Simulation summary

DFT (LDA) run on PbMgO₂ [P4mm, No. 99] (remark: doubtful: it includes the strain energy of another functional's geometry) finished: formation energy = -1.85 eV per atom
DFT (LDA) run on ZrSn3S2Se6 [P3m1] (remark: doubtful: it includes the strain energy of another functional's geometry) finished: formation energy = -0.65 eV per atom
WC run on Ga₃TiN₄ [Pm-3m, No. 221] (remark: doubtful: it includes the strain energy of another functional's geometry) finished: formation energy = -0.47 eV per atom
DFT (r2SCAN) run on barium bismuthate (BaBiO₃) [Pm-3m, No. 221] finished: formation energy = -2.01 eV per atom
AM05 run on Al₆GaSbAs₆ [Cm, No. 8] finished: formation energy = -0.35 eV per atom
DFT-PBEsol run on Ba₃LiN [P6₃/mmc, No. 194] finished: formation energy = -0.35 eV per atom
DFT (r2SCAN) run on RuO2 [Pa-3] finished: formation energy = -1.12 eV per atom; vs experiment: RuO2 (P42/mnm): formation enthalpy = -72.8 kcal/mol (298 K)
DFT-PBEsol run on Ga₅P₂As₂Sb [Imm2, No. 44] finished: formation energy = -0.28 eV per atom